Calculated properties

tetragonal Ir2RhPt in P4/mmm by HSE06 -> near-Fermi-level density of states (DOS, window half-width ≈ 0.4 eV) 1.013 states/eV per atom
Ag2CuSbS4 in I-42m, P substituting for S, 1 in 16 by HSE06 -> near-Fermi-level density of states (DOS, window half-width ≈ 0.4 eV) 0.128 states/eV per atom
tetragonal Hf5Se4 in I4/m, neutral Hf vacancy (12-fold site), 27-atom cell by PBEsol -> near-Fermi-level density of states (DOS, window half-width ≈ 0.4 eV) 0.513 states/eV per atom
orthorhombic ScTiCu4Al2 in Fddd, Zr dopant on a Sc site, 1 in 4 by HISS -> near-Fermi-level density of states (DOS, window half-width ≈ 0.4 eV) 0.247 states/eV per atom
tetragonal La5SiTe4 in I4/m, Ba dopant on a La site (next to 2 Si and 4 Te), 1 in 20 by mBEEF -> near-Fermi-level density of states (DOS, window half-width ≈ 0.4 eV) 0.574 states/eV per atom
tetragonal Y2ScAs2 in P4/mbm, neutral interstitial As, 30-atom cell by r²SCAN -> near-Fermi-level density of states (DOS, window half-width ≈ 0.4 eV) 0.567 states/eV per atom
HfV6Ga6 in Immm by r²SCAN+D3(BJ)-ATM -> near-Fermi-level density of states (DOS, window half-width ≈ 0.4 eV) 0.783 states/eV per atom
orthorhombic Nb2CN in Cmc21, neutral Nb vacancy, 32-atom cell by optPBE-vdW -> near-Fermi-level density of states (DOS, window half-width ≈ 0.4 eV) 0.476 states/eV per atom
monoclinic Cu3Si in C2/m, neutral Si vacancy, 32-atom cell by PBEsol -> near-Fermi-level density of states (DOS, window half-width ≈ 0.4 eV) 0.296 states/eV per atom
hexagonal TaFeB4 in P6/mmm, neutral Ta vacancy, 24-atom cell by HSE06 -> near-Fermi-level density of states (DOS, window half-width ≈ 0.4 eV) 0.229 states/eV per atom
monoclinic Hf3MoFe8 in Cm, neutral Hf vacancy (next to 12 Fe, 1 Hf and 3 Mo), 36-atom cell by PBEsol -> near-Fermi-level density of states (DOS, window half-width ≈ 0.4 eV) 1.055 states/eV per atom, spin polarization near the Fermi level -5.35 %, total spin moment ms of the cell 33.66 Bohr magnetons, max. atomic spin moment ms 1.726 Bohr magnetons
hexagonal Zr6MnPb2 in P-62m by optPBE-vdW -> near-Fermi-level density of states (DOS, window half-width ≈ 0.4 eV) 1.086 states/eV per atom